Simulation summary

In the lab, PbTe (rocksalt, Fm-3m) shows a smallest direct gap of 0.32 eV (300 K).
Q: What does PBEsol0 give for PbTe in P63/mmc?
A: The computed Eg^dir is 1.017 eV and the median optical transition energy is 3.252 eV.